DFT results

crystal & symmetry & system & functional & remark & result \\
\hline
CrRuIrGa (110) surface & F$\bar{4}$3m, cubic & 4.2 Å thick film & BEEF-vdW & not the ground state & net magnetization 0.1 μB/atom \\
Co$_3$Cu (110) surface & P4/mmm, tetragonal & 5.2 Å thick film & DFT-PBEsol & - & electron work function 4.8 eV \\
MgGeP$_2$ & I$\bar{4}$2d, tetragonal & Rh substituting for Mg, sublattice concentration 1/8 & DFT-PBEsol & - & substitution energy E$_{sub}$ 1.1 eV \\
InVO$_4$-V & - & - & optB86b-vdW+U & - & computed largest spacing between adjacent energy levels near the Fermi level 2.017 eV; computed E$_{gap}$ (HOMO-LUMO) 2.017 eV \\
In$_3$GaSe$_4$ & Pmm2, orthorhombic & Sn substituting for Ga, sublattice concentration 1/4 & DFT (LDA) & doubtful: it includes the strain energy of another functional's geometry & substitution energy E$_{sub}$ 1.0 eV \\
NaBeP (11$\bar{2}$0) surface & P$\bar{6}$m2, hexagonal & 9.1 Å thick film & MACE-MPA-0 (machine-learned potential) & - & surface energy γ 1.0 J m-2 \\
Ti4AuN3 & P63/mmc & B substituting for N (site 2 of 2), 5.56% B & DFT-r2SCAN & - & unit cell dimension a 3.010 angstrom; c-axis length 23.38 angstrom; average distance from the dopant site to its 6 nearest neighbors 2.131 angstrom; atomic volume change ΔΩ/Ω$_0$ 0.704 % \\
Sr2Cu3InGe4 & P-4m2 & Hg substituting for In, 1 in 4 & DFT-HSE06 & - & substitution energy E$_{sub}$ 0.5 eV \\